r²SCAN+D3(BJ) gives the In-Bi compound InBi in P4/nmm (+1.6% biaxial strain parallel to (110)) (remark: doubtful: the k-mesh, or the interpolation on it, may be too coarse) a DOS near EF (about ±0.2 eV) of 0.236 states/eV per atom and an average Fermi velocity of 5.800 10⁵ m/s.
rSCAN predicts that cobalt ruthenium arsenide (CoRuAs) in F-43m has a DOS near EF (about ±0.2 eV) of 1.223 states/eV per atom, an average Fermi velocity of 3.683 10⁵ m/s, a spin polarization near the Fermi level of -51.16 % and a maximum local spin moment of 0.631 μB.
SOGGA predicts that nickel silicide (Ni7Si) in Fm-3m (+2.4% uniaxial strain parallel to [111]) has a DOS near EF (about ±0.2 eV) of 1.302 states/eV per atom, a spin polarization near the Fermi level of -60.43 %, a maximum local spin moment of 0.528 μB, an E(ε) − E(0) of 6.218 meV atom⁻¹ and a uniaxial stress (+ tensile, − compressive) of 8.188 GPa.
HSE06+D3(BJ) predicts that TeP2 in P-3m1 (at 1 GPa) has a DOS near EF (about ±0.2 eV) of 0.112 states/eV per atom.
r2SCAN gives hafnium antimonide (Hf5Sb4) in I4/m a DOS near EF (about ±0.2 eV) of 0.835 states/eV per atom.
SCAN gives titanium vanadium niobium nitride (TiVNbN3) in P3m1 a DOS near EF (about ±0.2 eV) of 0.541 states/eV per atom.
rVV10 predicts that inverse Heusler Ti2FeGa in F-43m has a DOS near EF (about ±0.2 eV) of 1.678 states/eV per atom and an average Fermi velocity of 1.504 10⁵ m/s.
HSE06 gives the Sc-Rh-Cu-Al compound Sc3RhCu2Al3 in P-62m a DOS near EF (about ±0.2 eV) of 0.537 states/eV per atom.
MS2 gives TiPt5P in P4/mmm (+2% biaxial strain in the (001) plane) a DOS near EF (about ±0.2 eV) of 0.624 states/eV per atom.
AM05 gives the Ti-Pb compound Ti3Pb5 in Pmmm a DOS near EF (about ±0.2 eV) of 0.687 states/eV per atom.
LDA predicts that V3Al in Cmcm has a DOS near EF (about ±0.2 eV) of 0.777 states/eV per atom.
BLYP predicts that NiSrBaSbO6 in F-43m (+1% biaxial strain parallel to (001)) (remark: doubtful: the average over energy may be far from the value at the Fermi level itself, and can even change the other way) has a DOS near EF (about ±0.2 eV) of 0.198 states/eV per atom.
r2SCAN gives the Mn-Fe-Pt compound Mn3FePt4 in P2/m a DOS near EF (about ±0.2 eV) of 0.448 states/eV per atom, a spin polarization near the Fermi level of -31.54 % and a maximum local spin moment of 3.969 μB.
BEEF-vdW predicts that chromium boride (Cr2B3) in Cmcm (-1% uniaxial strain parallel to [010]) has a DOS near EF (about ±0.2 eV) of 0.685 states/eV per atom, an E(ε) − E(0) of 1.430 meV atom⁻¹ and a uniaxial stress (+ tensile, − compressive) of -5.384 GPa.
PBEsol gives PdLaGeN in P4/nmm a DOS near EF (about ±0.2 eV) of 0.380 states/eV per atom.
LDA (VWN) predicts that the Au-Li compound AuLi2 in Immm has a DOS near EF (about ±0.2 eV) of 0.280 states/eV per atom and an average Fermi velocity of 7.877 10⁵ m/s.